formula & space group & system & method & remark & defect formation energy [eV] \\
\hline
orthorhombic SnSiO$_4$ & Cmmm, orthorhombic & neutral oxygen-site vacancy (4-fold site), 24-site supercell, all Δμ = 0 relative to the elemental phases & LDA & doubtful: it includes the strain energy of another functional's geometry & 4.22 \\